First-principles data

formula; case; functional; remark; result
HfO₂:Si (Pca2₁, Si on 6.25% of cation sites); (001) film at 0% biaxial strain, one quasi-random Hf30Si2O64 cell; GGA-PBEsol; not checked against measurements; computed band gap (counting any defect levels) 4.35 eV
rutile TiO₂ with 1 Ti replaced by Te in a supercell of 16 formula units; stress-free, space group Fmm2; DFT-LDA; not checked against measurements; computed band gap 1.04 eV
tetragonal P42/nmc ZrO₂ with Sr and Ta substituting 3.12% and 6.25% of the cations, respectively; stress-free, one quasi-random Zr29Ta2SrO64 cell; r²SCAN; "not checked against measurements; the tetragonal cell is distorted, and is tetragonal only on average"; computed band gap (counting any defect levels) 4.29 eV
monoclinic ZrO₂ (P21/c) alloyed with Si at 6.25% of the metal sites; clamped to the polar phase's (111) plane at +2% biaxial strain, in its own lowest orientation, one quasi-random Zr30Si2O64 cell; HSE06 on r²SCAN+rVV10 geometries; not checked against measurements; computed band gap (counting any defect levels) 5.29 eV
monoclinic Hf₀.₅Zr₀.₅O₂ (P21/c) alloyed with Ge at 3.12% of the metal sites; stress-free, one quasi-random Zr16Hf15GeO64 cell; r²SCAN; not checked against measurements; computed band gap (counting any defect levels) 4.16 eV
tetragonal (P42/nmc) Hf0.5Zr0.5O2 with Sr on 6.25% of the cation sites and compensating vacancies on 3.12% of the O sites; clamped to the polar phase's (111) plane at +2% biaxial strain, in its own lowest orientation, one quasi-random Hf15Zr15Sr2O62 cell; r²SCAN+rVV10; "not checked against measurements; the tetragonal cell is distorted, and is tetragonal only on average"; computed band gap (counting any defect levels) 4.23 eV
rutile-structured TiO₂; (101) film clamped to the lattice of RhO2, space group P21/c; DD-PBE0 on r²SCAN+rVV10 geometries; not checked against measurements; computed band gap 3.01 eV
Ca-Ge co-doped wurtzite AlN with 4.17% Ca and 4.17% Ge on the cation sites; stress-free, one quasi-random Al44Ca2Ge2N48 cell; DFT-LDA; the same calculation in HSE06 missed its lab check; computed band gap (counting any defect levels) 3.49 eV